Compound, Symmetry, Case, Functional, Remark, Result
HfZrCoAs, -, "(100) slab, about 10 Å thick (on the ordered crystal's own axes), with Bi for the outermost As", optPBE-vdW, -, work function φ 4.23 eV
HfTi2O, Cmmm, -, SevenNet-l3i5 (machine-learned potential), -, formation enthalpy -1.44 eV per atom
Sr2PdAg, P21/m, "(010) surface, 9.2 Å film", PBEsol, -, surface energy 0.70 J/m²
orthorhombic Pd7CuP2, "Fmmm, orthorhombic", "gold dopant on a palladium site (12-fold site), 1 in 21", rev-vdW-DF2, -, average DOS within approximately ±0.4 eV of the Fermi level 0.466 states/eV per atom
Mn3Co2, -, "(001) film, about 9 Å thick ({11-21} on the underlying hexagonal axes), with Ni for the outermost Co", BEEF-vdW, doubtful, magnetic moment per atom 0.73 μB/atom
monoclinic ordered CdS0.2Te0.2Se0.6, "Cm, monoclinic", -, r²SCAN, -, formation enthalpy -0.59 eV per atom
cubic Mg2YAu, "F-43m, cubic", "neutral antisite yttrium on the magnesium sublattice (next to 4 Mg and 4 Y), 32-atom cell", r²SCAN, -, mean outward relaxation of the nearest neighbours around the defect 0.092 angstrom; maximum host-atom displacement 0.112 angstrom
tetragonal NpPd2Si2, "I4/mmm, tetragonal", -, PBEsol, not the ground state, magnetic moment per atom 0.74 μB/atom
tetragonal Rb3Cd2Cl7, "I4/mmm, tetragonal", "(100) facet, 7.8 Å film", vdW-DF3-opt1, -, IP 6.12 eV
tetragonal ordered ZnSn0.5Ge0.5As2, "I-4, tetragonal", -, HSEsol, -, electron band mass 0.05 m0
monoclinic CaPb2O2Cl2, "C2/m, monoclinic", -, HSE06, -, electron band mass 0.48 m0
In3P2Sb, Cmc21, -, GW (G0W0 from r²SCAN), -, theoretical Eg^dir 0.654 eV
triclinic In4HfSn2O12, "P1, triclinic", -, r²SCAN, -, "median of the energy distribution of optical transitions 9.044 eV; energy of mixing ΔE_mix (reference states: In4Sn3O12 and In4Hf3O12, both in space group P1) -6.552 meV/atom"
triclinic Sc3Te2Se2, "P-1, triclinic", "gallium dopant on a scandium site (next to 3 Se and 3 Te), 1 in 12", PBEsol, -, ΔE_sub 2.91 eV
orthorhombic Ti2VGe6, "C222, orthorhombic", -, TASK, -, average DOS within approximately ±0.2 eV of the Fermi level 0.348 states/eV per atom
rhombohedral TiTa2NbMo4, "R-3m, rhombohedral", "neutral niobium vacancy, 32-atom cell", r²SCAN, -, mean outward relaxation of the nearest neighbours around the defect -0.079 angstrom; maximum host-atom displacement 0.088 angstrom